[r2SCAN+U shifted to the HSE06 gap] CaMnSiO4 (space group Cmcm): refractive index at 589 nm for light polarized along a = 1.75, refractive index n_b at 589 nm = 1.79, n_c(589 nm) = 1.77; vs experiment: CaMnSiO4 (glaucochroite, olivine type, Pnma): refractive index 1.736 (at 589 nm, greatest principal value, synthetic)
[r2SCAN meta-GGA] GaMo₄GeC₂ (space group No. 187): E_form = -0.09 eV/atom
[r2SCAN+rVV10] TiSrBaSe₄ (space group No. 11): E_form = -1.93 eV/atom
[r2SCAN meta-GGA] MgCuAu2 (space group Fm-3m), 197Au Mössbauer spectrum: electric quadrupole splitting at the gold nucleus = 0.00 mm/s
[r2SCAN+rVV10] Ba4PdTeI2 (space group P2/m): mean net atomic charge of Ba from Bader analysis = 1.26 e, mean net atomic charge of Pd from Bader analysis = -1.81 e, mean net atomic charge of Te from Bader analysis = -1.47 e, mean net atomic charge of I from Bader analysis = -0.89 e
[HSE06 hybrid DFT] FrLaC₂O₆ (space group No. 15): calculated minimum direct energy gap = 6.01 eV, calculated electronic band gap E_g with SOC included = 6.00 eV, calculated smallest direct gap including spin–orbit coupling (SOC) = 6.00 eV
[r2SCAN meta-GGA] La5Al2Bi (space group I4/mcm): Fermi-level density of states g(E_F) in the presence of SOC = 0.84 per eV per atom
[r2SCAN+rVV10] PdB₂F₈ (space group No. 12): incompressibility = 24 GPa
[r2SCAN meta-GGA] ZrTi2Ta (space group P4/mmm): resistivity–mean free path product along the worst axis = 18.2 ×10⁻¹⁶ Ω m²
[r2SCAN meta-GGA] Cr₂VB₄ (space group No. 71): net magnetization = 0.00 Bohr magnetons per atom
[r2SCAN meta-GGA] AlCuPt₆ (space group No. 123): unscreened plasma energy of the conduction electrons = 6.02 eV, unscreened plasma energy (minimum over polarisation directions) = 5.90 eV, energy of the lowest-lying plasmon = 21.53 eV, plasmonic quality factor −ε_1/ε_2 at 633 nm = 0.32, α_s (opaque sample) = 30 %, visible light transmittance of a 10 nm film = 18 %
[r2SCAN meta-GGA] Rh₄MnY₂P₃ (space group No. 115): 4d-projected local density of states at the Fermi level per eV per yttrium atom = 0.63, 3d-projected local density of states at the Fermi level per eV per manganese atom = 0.48, 4d-projected local density of states at the Fermi level per eV per rhodium atom = 0.41, 3p-projected local density of states at the Fermi level per eV per phosphorus atom = 0.23
[r2SCAN meta-GGA] W3GaAl3Ge2 (space group C2): elastic stiffness C11 = 357 GPa, elastic stiffness C12 = 87.2 GPa, elastic stiffness C13 = 93.9 GPa, elastic stiffness C22 = 351 GPa, elastic stiffness C23 = 83.9 GPa, elastic stiffness C33 = 439 GPa
[r2SCAN+U] Pd₄Cu₃YO₁₂ (space group No. 204): intraband plasma frequency = 2.12 eV, rms Fermi velocity ⟨v_F²⟩^(1/2) = 2.68 ×10⁵ m/s, ρ_0 × λ = 32.6 ×10⁻¹⁶ Ω m², degree of spin polarization of the current = 29 %
[r2SCAN meta-GGA] Al₁₂Mg₁₆Sb (space group No. 8): distance between nearest aluminum atoms = 2.65 Å, shortest Mg–Al distance = 2.84 Å, shortest Al–Sb distance = 2.87 Å, distance between nearest magnesium atoms = 3.03 Å
[r2SCAN+rVV10] PmNd₂Rb₃S₆ (space group No. 12): effective mass of electrons = 0.56 m0